First-principles data

| Crystal | Symmetry | System | Theory | Remark | Result |
|---|---|---|---|---|---|
| the gas-phase protolysis SnCl3I + HI → SnCl2I2 + HCl | - | - | transition-state theory with Eckart tunneling on PBE0-D3(BJ)//ωB97X-D3(BJ) | the same calculation in ωB97M-V missed its lab check on rates | log10 of the rate constant in cm³ molecule⁻¹ s⁻¹ (100 °C, high-pressure limit) -21.2; log10 of the rate constant in cm³ molecule⁻¹ s⁻¹ (200 °C, high-pressure limit) -19.5; log10 of the rate constant in cm³ molecule⁻¹ s⁻¹ (300 °C, high-pressure limit) -18.4; log10 of the rate constant in cm³ molecule⁻¹ s⁻¹ (400 °C, high-pressure limit) -17.5 |
| GaAl₃P₄ | P-43m, #215 | Naᵢ, alloy with ordered site occupancies, growth conditions best suited to forming the defect, μ_Na − μ_Na(elemental) = -0.5 eV | r2SCAN with HSE06 band edges | a lower state may be missing; not checked against measurements | formation energy with Fermi level at valence band top (charge +1) 0.39 eV; formation energy with Fermi level in mid gap 1.54 eV |
| aqueous-phase TS2 for Si-C bond dissociation of the organosilicate low-k dielectric cluster Si(OH)₃-CH₃ by HF₂⁻ | - | no further explicit waters, etchant at 1 mol/L, associative path; at this point: Si-C breaks and H transfer | B3LYP-D4/C-PCM | - | Si-C distance (bond to the leaving group) 2.288 Å; magnitude of the imaginary frequency 976 cm-1 |
| HfN | Fm-3m, #225 | Pᵢ, lowest-energy site, kick-out configuration with P on the N site, P coordinated by 1 N, host N displaced from lattice sites, P from PH₃ releasing H₂ | RPBE on rescaled r2SCAN geometries | not checked against measurements; the small cell strains the interstitial, raising its energy | solution energy (without zero-point energy) 6.01 eV; solution energy (with zero-point energy from r2SCAN) 5.88 eV |
| ZnO:Nb (P6₃mc) with [Nb] = 5.9×10²⁰ cm⁻³ (1.39% of Zn sites) | - | neutral dopant superlattice, lattice fixed at the undoped r2SCAN value, Cs site, without SOC | DFT (r2SCAN) | the same calculation in HSE06 missed its lab check; another form is close in energy, and other methods may prefer it | calculated change in the band gap on doping (between the host-like band edges) -0.018 eV |
| β-Ga2O3 | C2/m | C on O's site next to interstitial Li, charge 0, spin 1/2, on the O site with 4 Ga at a mean 2.01 Å, about C1 symmetry, nucleus: Ga with 5 O at 1.95 to 2.17 Å and 1 C at 2.05 Å, 2.05 Å from the atom with the most spin | DD-PBE0 on HSE06 geometries | this charge is never the stable one; the isotropic part lacks core polarization | isotropic ⁶⁹Ga hyperfine coupling a 74.6 MHz; axial ⁶⁹Ga hyperfine coupling b (A∥ = a + 2b) 11.0 MHz |
| amorphous InGaZnO₄ surface model (OH coverage = 6.9 nm⁻²) | - | band of the Ga-O stretch of O bonded to Al, Ga and In (mixed with the Al-O stretch of O bonded to Al, Ga and In; skeletal bend at In bonded to five O; one mode per cell) at the reacting site before the step O-H* + O-AlMe2* → (O)2AlMe* + CH4 (earlier: AlMe3 monomer binds at O-H and loses Me as CH4), simulation cell of 1.2 nm² | rev-vdW-DF2 | such values missed their lab check in r2SCAN+rVV10; one small patch, and a learned potential made the glass | harmonic wavenumber 743 cm-1 |
| a-InZnO (In:Zn = 2:1) | - | Zn atom (bonded to 5 O; 3.85 Å from the defect) at an O vacancy holding two H (charge +2; as one H on metal and a hydroxyl; the missing O was bonded to 4 In; nearest metals In at 1.9 Å, In at 2.0 Å, In at 2.4 Å, In at 2.6 Å and In at 3.3 Å) | HSE06 on r2SCAN geometries | such values missed their lab check; a learned potential made the glass; includes a lasting rearrangement of the glass | quadrupole coupling C_Q of ⁶⁷Zn -15.9 MHz |
| a shorted capacitor of wurtzite AlN (0001) between Ru(0001) electrodes | - | 8 cation planes thick, hcp Ru strained to fit the film, abrupt single-domain model, with 1/3 N removed for each outermost cation at its top interface, polarized away from the top interface | r2SCAN+rVV10 | the same calculation in HSE06 missed its lab check | electron barrier (interface that the polarization points away from) 2.39 eV; electron barrier (interface that the polarization points toward) 3.17 eV; hole barrier (interface that the polarization points away from) 2.56 eV; hole barrier (interface that the polarization points toward) 1.77 eV |
| CH₃C(C)OH(ads) → CH₂C(C)OH(ads) + H(ads) on the Ir(100) surface | - | - | harmonic transition-state theory on optB88-vdW//rev-vdW-DF2 | the same calculation in rev-vdW-DF2 missed its lab check on barriers | log10 of the forward rate constant in s⁻¹ (200 °C) 1.9; log10 of the forward rate constant in s⁻¹ (300 °C) 3.7; log10 of the forward rate constant in s⁻¹ (400 °C) 4.9; log10 of the backward rate constant in s⁻¹ (300 °C, per site at unit coverages) 4.5 |
| amorphous SiO₂ with 4.1 F atoms/nm² | - | N atom (bonded to 2 C and Mo) of intact adsorbed Mo(NtBu)2(NMe2)2, adsorption density 0.69 nm⁻² | HSE06 ΔSCF on r2SCAN+rVV10 geometries | not checked against measurements; one small patch, and a learned potential made the glass; the surface is metastable, as it has a lower form | core-level N 1s binding-energy shift (relative to N bonded to 2 C and Mo in gaseous Mo(NtBu)2(NMe2)2) 0.87 eV |
| short-circuited metal-insulator-metal stack (metal: Mo(110), insulator: wurtzite Al₀.₆₇Sc₀.₃₃N(0001)) | - | 8 cation planes thick, ordered alloy with zigzag chains of the rarer cation, bcc Mo strained to fit the film, single domain, with 1/3 F added for each outermost cation at its top interface, polarized toward the top interface | RPBE on r2SCAN+rVV10 geometries | the same calculation in HSE06 missed its lab check | electron barrier (interface that the polarization points away from) 0.87 eV; electron barrier (interface that the polarization points toward) 1.22 eV; hole barrier (interface that the polarization points away from) 2.11 eV; hole barrier (interface that the polarization points toward) 1.76 eV |
| Au | Fm-3m, #225 | vacancy-assisted Sb migration, substitutional on the Au site, paired with V_Au | optB86b-vdW on r2SCAN geometries | the same calculation in r2SCAN missed its lab check on differences between solutes | activation energy of diffusion with equilibrium vacancies 1.06 eV; activation energy of diffusion at a fixed vacancy concentration 0.45 eV |
| amorphous 3:2:1 indium-gallium-zinc oxide | - | O atom (neighbours In at 2.04 Å (which has 6 O), In at 2.07 Å (5 O), In at 2.12 Å (6 O); 2.58 Å from the defect) at an O vacancy (charge 0; the missing O was bonded to 3 In and 1 Ga; nearest metals Ga at 1.6 Å, In at 2.0 Å, In at 2.6 Å, In at 2.6 Å and In at 3.6 Å), smeared by 1 eV, energy axis anchored to the peak position measured for ZnO | r2SCAN with half a core hole | such values missed their lab check; a learned potential made the glass | onset of the O K-edge absorption (where the cross-section reaches 0.25 Mb) 530.96 eV; centroid of the O K-edge absorption (over 528 to 548 eV) 538.46 eV; peak energy of the O K-edge absorption (1st of 3 peaks) 532.9 eV; peak energy of the O K-edge absorption (2nd of 3 peaks) 536.2 eV; peak energy of the O K-edge absorption (3rd of 3 peaks) 539.0 eV |
| pristine Rh(111) slab | - | band of the antisymmetric deformation of CH3 bonded to C (mixed with the umbrella of CH3 bonded to C; the lower in wavenumber of 2 such; one mode per cell) at the reacting site before the step Et* + H* → C2H6 (earlier: C2H6 dissociates at a bond to H), simulation cell of 1.0 nm² | r2SCAN+rVV10 | - | share of the named motion in the band 51 % |
| alpha-Al₂O₃ | R-3c, #167 | Cd_Al, charge 0, spin 1/2, about C1 symmetry, nucleus: Al with 6 O at 1.84 to 1.97 Å, 1.89 Å from the atom with the most spin | PBEsol on HSE06 geometries | - | quadrupole coupling eQVzz/h of ²⁷Al -2.50 MHz; net spin on the atom (in its Voronoi cell) -0.002 electrons |
| the reaction Si3H8* → SiH3SiH2SiH2* + H* on Si-terminated IrSi(011) (axes b < a < c) precovered with 8.9 Cl per nm² | - | 1.57 nm² cell | rev-vdW-DF2 | this method missed its lab check on clean surfaces' barriers; the saddle has no imaginary mode on a rigid slab; DFT didn't follow the whole path | activation barrier from the adsorbed reactant 0.32 eV; reverse activation barrier from the separately adsorbed products 1.64 eV |
| bare wurtzite ZnO(10-10) | - | reaction AlCl3 → AlCl2* + Cl* (dissociative adsorption), simulation cell of area 1.34 nm² | r2SCAN+rVV10 | - | Al-O distance at the transition state (a bond that the reaction forms) 1.80 Å; Cl-Zn distance at the transition state (a bond that the reaction forms) 2.24 Å; Al-Cl distance at the transition state (a bond that the reaction breaks) 3.22 Å |
| product complex for the gas-phase protonolysis reaction HfF₃I + HI → HfF₂I₂ + HF | - | total electron spin 0 | PW6B95-D3(BJ)//ωB97X-D3(BJ) | not checked against measurements | enthalpy at 298 K relative to the separated reactants 4.4 kJ/mol |
| a-GaZnO (Ga:Zn = 5:1) | - | O atom (neighbours Ga at 1.82 Å (which has 5 O), Zn at 1.89 Å (4 O), Zn at 1.99 Å (3 O); 2.48 Å from the defect) at an O vacancy (charge 0; the missing O was bonded to 2 Ga and 2 Zn; nearest metals Zn at 1.6 Å, Ga at 1.6 Å, Zn at 2.2 Å, Ga at 2.3 Å and Ga at 3.2 Å), smeared by 1 eV, energy axis anchored to the peak position measured for ZnO | r2SCAN with half a core hole | such values missed their lab check; a learned potential made the glass | onset of the O K-edge absorption (where the cross-section reaches 0.25 Mb) 532.31 eV; centroid of the O K-edge absorption (over 528 to 548 eV) 539.03 eV; peak energy of the O K-edge absorption (1st of 3 peaks) 536.1 eV; peak energy of the O K-edge absorption (2nd of 3 peaks) 541.8 eV; peak energy of the O K-edge absorption (3rd of 3 peaks) 544.6 eV |
| amorphous 1:4:1 indium-gallium-zinc oxide | - | O atom (bonded to 1 In and 2 Ga; 3.22 Å from the defect) at an O vacancy holding one H (charge -1; as H on metal; the missing O was bonded to 1 In, 1 Ga and 1 Zn; nearest metals Ga at 1.5 Å, In at 1.8 Å, Zn at 2.3 Å, In at 3.4 Å and Ga at 3.6 Å) | HSE06 on r2SCAN geometries | such values missed their lab check; a learned potential made the glass; metals trap two of the electrons, and in HSE06 such forms are almost never as stable as charge +1 | quadrupole coupling C_Q of ¹⁷O 6.50 MHz |
| wurtzite AlN | P6₃mc, #186 | Zr_Al-V_Al associate, q = -1, S = 1/2, approximately C1 symmetry | hybrid DFT (HSE06) | - | net spin on all the Al atoms 0.01 electrons; net spin on all the N atoms 0.99 electrons; net spin on all the Zr atoms 0.00 electrons |
| adsorbed OH on Mo(110) with preadsorbed CO at 10.7 per nm² | - | A = 1.12 nm² | optB88-vdW//rev-vdW-DF2 | the same calculation in rev-vdW-DF2 missed its lab check on clean surfaces | formation energy (against H2O(g) and H2(g)) -0.87 eV; change in adsorption energy from the clean surface (positive if weaker) 0.59 eV |
| amorphous In-Zn oxide (In:Zn = 5:1) | - | O atom (of a hydroxyl; neighbours In at 2.24 Å (which has 6 O), In at 2.37 Å (6 O), In at 2.46 Å (6 O); H at 0.971 Å; 0.97 Å from the defect) at interstitial H (charge +1; as a hydroxyl; nearest metals In at 2.7 Å, Zn at 2.7 Å, In at 2.8 Å, In at 2.9 Å and In at 3.2 Å), 1 eV broadening, energy scale calibrated to ZnO's measured peak | r2SCAN with a full core hole | not checked against measurements; a learned potential made the glass; includes a lasting rearrangement of the glass | peak cross-section of the O K-edge absorption (1st of 2 peaks) 1.54 Mb; peak cross-section of the O K-edge absorption (2nd of 2 peaks) 0.92 Mb |